DFT results

crystal  system  method  remark  result
Be at the Σ9 (114)[1-10] symmetric tilt grain boundary in bcc Mo  one solute atom per 0.84 nm²  RPBE  only its sign in r2SCAN was checked against measurements  free-surface minus interface segregation energy per solute atom (Rice-Wang, negative = embrittling), with the most stable site on either fracture surface -0.25 eV
Ta at the coincidence interface of Mo(110) with Ti(0001)  one solute atom per 1.05 nm², matched at 15:14 surface cells, rotated by 0.4°, Ti strained by 1.4% and -0.6%  r2SCAN meta-GGA  this method missed its lab check; an idealized interface, with no sites tried inside the Ti; the partner has distorted; the host has moments that may be an artifact  Rice-Wang change in work of separation per solute atom, solute on the Ti fracture surface (negative if embrittling) 2.51 eV; change in the Griffith work of interfacial separation due to the solute (solute on the Ti fracture surface) 0.38 J/m²
Si_Ni substitution at the metastable configuration of the coincidence-site-lattice interface between NiAl(110) and N-terminated wurtzite AlN(000-1)  A = 0.93 nm² per solute, coincidence lattice of 8:11 surface meshes, azimuthal rotation 12.4°, AlN strained by 3.7% and -2.7%  DFT (PBEsol)  the same calculation in r2SCAN missed its lab check; an idealized interface, with no sites tried inside the AlN; the clean interface may be only metastable; the conductor would break within itself first; the fracture surfaces are metastable; includes a transfer of charge that parted faces wouldn't have  Rice-Wang change in work of separation per solute atom, solute on the AlN fracture surface (negative if embrittling) -3.96 eV
Hf at the Σ9 (221)[1-10] symmetric tilt grain boundary in fcc Cu  one solute atom per 0.77 nm²  RPBE  only its sign in r2SCAN was checked against measurements  free-surface minus interface segregation energy per solute atom (Rice-Wang, negative = embrittling), with the most stable site on either fracture surface 0.12 eV
V segregant at the O-terminated Mo(110)/SiO2(0001) coincidence interface (SiO2 as α-quartz)  A = 1.19 nm² per solute, coincidence lattice of 17:6 surface meshes, azimuthal rotation 4.7°, SiO2 strained by -0.9% and -4.3%  r2SCAN meta-GGA  this method missed its lab check; an idealized interface, with no sites tried inside the SiO2; the partner has distorted; the conductor would break within itself first; the fracture surfaces are metastable; the bare oxygen-rich face may have a lower form  Rice-Wang change in work of separation per solute atom, solute on the Mo fracture surface (negative if embrittling) 0.47 eV; change in the Griffith work of interfacial separation due to the solute (solute on the Mo fracture surface) 0.06 J/m²
Sb substituting for Si at the coincidence interface of tetragonal MoSi2(110) with bilayer graphene  one solute atom in 0.71 nm², cells matched 4:13 at the surfaces, in-plane twist 13.9°, graphene strains 2.1% and 1.8%  rev-vdW-DF2  the same calculation in r2SCAN missed its lab check; an idealized interface, with no sites tried inside the graphene  Rice-Wang strengthening energy per solute atom (negative if embrittling) with the solute on the graphene fracture surface 3.45 eV
interstitial O at the coherent interface of C54 TiSi2(001) with O-terminated α-quartz SiO2(0001)  one solute atom per 0.59 nm², matched at 1:1 surface cells, rotated by 0.1°, SiO2 strained by -2.9% and -3.4%, with a the shortest axis and c the longest  RPBE  the same calculation in r2SCAN missed its lab check; an idealized interface, with no sites tried inside the SiO2; the fracture surfaces are metastable; the host has moments that may be an artifact; the conductor would break within itself first; the bare oxygen-rich face may have a lower form  Rice-Wang change in work of separation per solute atom, solute on the TiSi2 fracture surface (negative if embrittling) -1.50 eV
W_Ru substitutional defect at the coincidence-site interface of RuAl(110) and cubic (3C) SiC(111) with Si termination  A = 1.64 nm² per solute, coincidence lattice of 13:20 surface meshes, azimuthal rotation 16.1°, SiC strained by 0.8% and -1.3%  r2SCAN meta-GGA  this method missed its lab check; an idealized interface, with no sites tried inside the SiC; the host has moments that may be an artifact; includes a transfer of charge that parted faces wouldn't have  Rice-Wang change in work of separation per solute atom, solute on the SiC fracture surface (negative if embrittling) 2.05 eV; solute effect on work of separation, ΔW_sep per unit area, solute on the SiC cleavage surface 0.20 J/m²